Calculations on an O atom (bonded to C, and to Ga of the surface; accepting an H bond from O) of intact adsorbed HCOOH on OH-covered β-Ga2O3(010) (terminal hydroxyl density 5.8 nm⁻², bridging hydroxyl density 5.8 nm⁻²) (θ = 0.73 nm⁻²) with HSE06 ΔSCF on r²SCAN+rVV10 geometries (remark: not checked against measurements; partly dissociated, with a bond stretched by over 18%; at best metastable, as a reacted form is lower) yield an O 1s BE shift (reference: O attached to C in HCOOH vapor) of -1.08 eV.
With harmonic transition-state theory on RPBE//rev-vdW-DF2, we obtain for the reaction CoCl2* + H* → CoCl* + HCl* on Co/Si-terminated CoSi(100) precovered with 15.4 H per nm² (1.17 nm² cell) (remark: no saddle, and the path may rise further) a log10 of the forward rate constant in site⁻¹ s⁻¹ at 200 °C and unit coverages of 2.4, a log10 of the forward rate constant in site⁻¹ s⁻¹ at 300 °C and unit coverages of 4.4 and a log10 of the forward rate constant in site⁻¹ s⁻¹ at 400 °C and unit coverages of 5.8.
With r²SCAN+rVV10, we obtain for the band of the bend of CH bonded to two O (mixed with the O-C stretch of CH bonded to two O; the higher in wavenumber of 2 such; one mode per cell) at the reacting site after the step O-HfCl3* + HCOOH → O-HfCl2(O2CH)* + HCl (earlier: HfCl4 binds at O-H and loses Cl as HCl) on hydroxylated α-cristobalite SiO2(101) (single silanols, 4.9 OH/nm²) (slab model with a cell area of 1.6 nm²) (remark: the product may have lower forms) a relative contribution of the named vibration to the band of 57 %.
With r²SCAN+rVV10, we obtain for an isolated Ag adatom at the A-type step (square microfacet) of Rh(111) (remark: this method missed its lab check on metal adatoms; the slab's magnetism may be an artefact) an adsorption energy of the adatom attached to the step from the lower terrace, free-atom reference (negative = bound) of -3.544 eV.
Calculations on Ni migration by the vacancy mechanism in TiSi2 (Cmcm) (on Ti's site, paired with a vacancy of Ti, axes a < c < b) with PBEsol on r²SCAN geometries (remark: not checked against measurements) yield a binding energy of the solute–vacancy pair (positive values mean binding) of 0.10 eV.
Calculations on an O atom (neighbours Ga at 1.83 Å (which has 4 O), Ga at 1.85 Å (4 O), Zn at 1.97 Å (4 O); 3.06 Å from the defect) at an O vacancy (charge +2; the missing O was bonded to 3 Ga; nearest metals Ga at 2.7 Å, Ga at 2.7 Å, Ga at 3.3 Å, Zn at 3.3 Å and Ga at 3.3 Å) in amorphous gallium zinc oxide with an atomic Ga:Zn ratio of 2:1 (1 eV broadening applied, energy calibrant: measured ZnO peak) with r²SCAN with half a core hole (remark: such values missed their lab check; a learned potential made the glass) yield an E_onset (O K-edge, σ = 0.25 Mb) of 532.74 eV, a centre of gravity of the oxygen K-edge X-ray absorption spectrum over 528–548 eV of 539.20 eV, an E_peak (O K-edge XAS, peak 1 of 3) of 536.3 eV, a hν at the 2nd of 3 O K-edge absorption maxima of 544.7 eV and an O K-edge absorption peak energy (3rd of 3 peaks) of 546.8 eV.
Calculations on an N atom (bonded to H and 2 Si, and to Ga of the surface) of intact adsorbed SiMe3(NHSiMe3) on clean (110)-oriented GaAs surface (θ = 0.74 nm⁻²) with r²SCAN on r²SCAN+rVV10 geometries yield a Bader atomic charge q(N) in the electronic ground state of -1.90 e, a final-state Bader charge of N, including the core-hole charge of -1.57 e and an adsorbate's uptake of Bader electrons in response to core ionisation (overstates the charge transfer) of 0.25.
Calculations on a Sr–Al defect pair (Sr_{La}–Al_{La}) in A-type lanthanum oxide (charge 0, spin 1/2, about C1 symmetry, nucleus: La with 7 O at 2.35 to 2.76 Å, 2.75 Å from the atom with the most spin) with DFT-HSE06 (remark: a lower, rearranged state exists; the isotropic part lacks core polarization) yield a smallest-magnitude principal value of the ¹³⁹La hyperfine tensor of -17.8 MHz, a lanthanum-139 principal hyperfine constant A2 (second largest in magnitude) of -18.9 MHz and a largest-magnitude principal value of the HFC tensor A(¹³⁹La) of -19.3 MHz.
Calculations on an In atom (with a share of the trapped electrons; neighbours O at 2.19, 2.21, 2.22, 2.49 and 2.55 Å; nearest metal In at 2.81 Å; 3.54 Å from the defect) at interstitial H (charge -1; as a hydroxyl; nearest metals Zn at 2.4 Å, In at 2.6 Å, In at 2.9 Å, In at 3.0 Å and In at 3.0 Å) in amorphous indium zinc oxide with an atomic In:Zn ratio of 5:1 with LAK on r²SCAN geometries (remark: such values missed their lab check, which had only other elements; a learned potential made the glass; the structure isn't a minimum in HSE06; it may ionize in a larger cell; metals trap two of the electrons, and in HSE06 such forms are almost never as stable as charge +1; includes a lasting rearrangement of the glass) yield a C_Q(¹¹⁵In) of -304 MHz and an asymmetry parameter of the nuclear quadrupole interaction of 0.42.
Calculations on La on Hf's site in HfO2 (Pca21) (net spin 3 μB at charge +2 and 2 μB at charge +1) with HISS (remark: the same atoms are lower as another defect; the spin is unsure; such values missed their lab check) yield an E(q = +2, Req of q = +1) − E(q = +2, Req of q = +2) of 1.27 eV, a Huang–Rhys factor in charge state +2, starting from the geometry of charge state +1 of 38, a ħω_eff, charge state q = +2, along the +2/+1 configuration coordinate of 29 meV, an E(q = +1, Req of q = +2) − E(q = +1, Req of q = +1) of 1.48 eV, a Huang–Rhys factor in charge state +1, starting from the geometry of charge state +2 of 43 and a ħω_eff, charge state q = +1, along the +2/+1 configuration coordinate of 30 meV.
With rev-vdW-DF2//r²SCAN+rVV10, we obtain for the reaction N-SiH(NMe2)2* + N → N-Si(NMe2)2* + NH (hydrogen abstraction by a radical; following N-H* + SiH(NMe2)3 → N-SiH(NMe2)2* + HNMe2; the grafted Si is bonded to one NH of the surface) on β-Si3N4(0001) with 6.0 NH2 and 6.0 NH per nm² (1.50 nm² cell) (remark: not checked against measurements) an E(separated products) − E(separated reactants) of 0.29 eV, an overall reaction energy at the most favourable site found (isolated reactants → isolated products) of 0.24 eV, a reaction energy from isolated reactants to adsorbed products (before desorption) of 0.05 eV and a volatile by-product desorption energy of 0.23 eV.
Calculations on rock salt Zn0.67Mg0.33O with uncompensated vacancies on 4.17% of the O sites (σ = 0, single SQS configuration, Zn32Mg16O46) with DFT (LDA) (remark: the same calculation in HSE06 missed its lab check) yield a calculated Eg (counting any defect levels) of 1.08 eV.
Calculations on the SiF3-NHSiH3 + H3PO4 reaction in water (Si–N bond breaking, silicon nitride cluster model) (no additional explicit H2O molecules, 1 mol/L etchant, associative route) with ωB97M-V/SMD//B3LYP-D4 (remark: this method missed its lab check; no saddle was found, so a constrained structure stands in for it) yield an electronic energy of the first transition state (Si-O bond formation) relative to the separated reactants of -22.2 kJ/mol.
With HISS, we obtain for an N DB with two Si back bonds and one Ga back bond near the Si3N4/Al0.25Ga0.75N interfaces on the polar faces (within amorphous Si3N4, 1.4 Å from interface 1 (Al0.25Ga0.75N (0001), metal face, against Si3N4)) (remark: one site in one model; the glass itself may hold the carrier; the carrier is trapped on other atoms nearby; the same calculation in HSE06 missed its lab check) a defect transition level (+1/0) above EV of Al0.25Ga0.75N of 0.67 eV.
With r²SCAN+rVV10, we obtain for F-terminated bixbyite Y2O3(111) (fluorinated, 3.1 bridging F nm⁻²) with an additional 1.0 HF nm⁻² adsorbed (in-plane supercell area: 1.94 nm2) an average Bader charge, before surface modification, on surface Y atoms that receive 1 added F of 2.22 e, an average Bader charge on surface Y atoms with 1 added F, after surface modification of 2.25 e, an average length of intact back bonds to F and O before modification, for surface Y that bonds to 1 added F of 2.269 Å and an average bond length d_avg of unbroken back bonds to F and O (modified surface, surface Y bonded to 1 added F) of 2.309 Å.
With r²SCAN+rVV10, we obtain for initially bare 4H-SiC(11-20), after adsorbing 7.5 HCl per nm² (1.07 nm² cell) an average Bader charge, before surface modification, on surface Si atoms that receive 1 added Cl of 2.75 e, an average Bader charge on surface Si atoms with 1 added Cl, after surface modification of 2.94 e, an average initial length of the Si–C back bonds left unbroken by the modification, for surface Si atoms that bond to 1 added Cl of 1.792 Å and a mean Si–C back-bond length after modification, intact back bonds of surface Si bonded to 1 added Cl of 1.856 Å.
Calculations on a single Cu atom adsorbed on a pseudomorphic Ru bilayer on Pt(111) with transition-state theory on RPBE with r²SCAN+rVV10's prefactor (remark: not checked against measurements; the added element's arrangement is assumed; only a scale, as the barrier is under 3 kT) yield a Γ_hop per path in the easiest direction at 250 °C of 2.6e+11 s⁻¹ and a Γ_hop per path in the easiest direction at 400 °C of 4.3e+11 s⁻¹.
Calculations on the gas-phase dissociative electron attachment e⁻ + WO2(NEt2)2 → WO(NEt2)2⁻ + O with B2GP-PLYP-D3(BJ)//ωB97X-D3(BJ) (remark: not checked against measurements) yield a thermodynamic threshold energy at 0 K of 7.16 eV.
Calculations on H⁺ release from [Co(C2H7NO)(H2O)4]³⁺ to form [Co(C2H6NO)(H2O)4]²⁺ in aqueous solution (ligand, in any protonation state: ethanolamine) with ωB97M-V/SMD//B3LYP-D4 with 12 explicit outer waters (remark: this method missed its lab check; the method's mean absolute error on like measurements is 1.6 log units) yield a pK_a at 25 °C of 2.4 and a standard Gibbs energy of reaction (ΔrG°) at 25 °C of 13.9 kJ/mol.
Calculations on an N atom (in C2H6N; bonded to 2 C, and to 2 Pd of the surface) of the adsorbed product of the step Ti(NMe2)4 → Ti(NMe2)3* + NMe2* on clean Pd(111) surface (θ = 0.95 nm⁻²) with RPBE ΔSCF on r²SCAN+rVV10 geometries (remark: its lab check passed, but had no case like this; the product may have lower forms) yield an EB(N 1s) (EF = 0, calibrated to one experimental line) of 397.92 eV.
Calculations on perovskite KTaO3 with 2 Nb for Ta in 8 formula units (one quasi-random cell, stress-free, space group Cm) with r²SCAN+rVV10 (remark: not checked against measurements) yield an O weight at the valence band maximum (VBM) of 1, a relative contribution of Ta orbitals to the CB edge of 0.60, a relative contribution of Nb orbitals to the CB edge of 0.32 and a relative contribution of O orbitals to the CB edge of 0.05.
With TASK on r²SCAN geometries, we obtain for c-BN:S (F-43m) with S_N on 3.12% of N sites, 2.7×10²¹ cm⁻³ (neutral dopants on a regular lattice, r2SCAN cell of the dopant-free crystal, SOC off) (remark: the same calculation in HSE06 missed its lab check) a m*_opt (undoped host, rigid bands, same electron concentration) of 0.420 m_0 and a bare plasma energy for the same number of electrons in the rigid bands of the undoped host of 2.95 eV.
Calculations on an O atom (bonded to 4 In; 2.83 Å from the defect) at an O vacancy (charge +2; the missing O was bonded to 2 In, 1 Ga and 1 Zn; nearest metals In at 2.3 Å, In at 2.6 Å, Zn at 2.7 Å, Ga at 2.7 Å and In at 3.4 Å) in amorphous 2:3:1 indium-gallium-zinc oxide with LAK on r²SCAN geometries (remark: such values missed their lab check; a learned potential made the glass) yield a C_Q (e²qQ/h) of ¹⁷O of -1.82 MHz.
Calculations on a C–C defect pair (C_{O}–C_{O}) in HfZrO4 (HZO) (Pc) (polar orthorhombic phase, Hf and Zr in alternate (001) planes, charge +4, at a 4-fold site of O, C1 symmetry, local vibrational mode: the 2nd highest of 4) with PBEsol at r²SCAN's lattice (remark: its lab check passed, but had no case like this; the structure may be metastable in r2SCAN) yield a harmonic wavenumber ν̃ of 1098 cm-1.